First-principles data

compound & case & functional & remark & result \\
\hline
clean Ru(0001) surface & reaction [C4H7O]* + Ru(tmm)(CO)3 → [C4H7O]Ru(tmm)(CO)2* + CO (Ru(tmm)(CO)3 = tricarbonyl(trimethylenemethane)ruthenium) at a full inhibitor layer of butanal (bound by butanal → C4H7O* + ½ H2; 3.8 per nm²), less one molecule per cell,, 1.57 nm² cell, gas at 10 Pa & transition-state theory on r²SCAN+rVV10 & not checked against measurements; from a constrained structure, not a true saddle; with estimated vibrations & log10 of the backward rate constant (s⁻¹) at 250 °C 7.6; log10 of the reaction probability per surface collision at 250 °C -0.7 \\
bare W(110) & reaction MoCl5 → MoCl4* + Cl* at a full inhibitor layer of 1,2,4-triazole (bound by triazole → C2H3N3*; 2.7 per nm²), 1.48 nm² cell, gas at 10 Pa & transition-state theory on rev-vdW-DF2//r²SCAN+rVV10 & not checked against measurements; an unconfirmed saddle; the inhibitors move aside, over an unknown barrier; with estimated vibrations & log10 of the backward rate constant (s⁻¹) at 400 °C 10.5; log10 of the reaction probability per surface collision at 400 °C 0.0 \\
OH-terminated amorphous HfO₂ (6.7 OH nm⁻²) & reaction [C11H19O2]* + HfCl4 → Cl* + [C11H19O2]HfCl3* at a full inhibitor layer of 2,2,6,6-tetramethyl-3,5-heptanedione (enol) (bound by Hthd + OH* → C11H19O2* + H2O; 1.7 per nm²), 1.19 nm² cell, gas at 10 Pa & transition-state theory on rev-vdW-DF2//r²SCAN+rVV10 & not checked against measurements; an unconfirmed saddle; in the adsorbed product the ligand only bridges to the surface; one patch of a glass that a learned potential made; with estimated vibrations & log10 of the backward rate constant (s⁻¹) at 250 °C 4.6 \\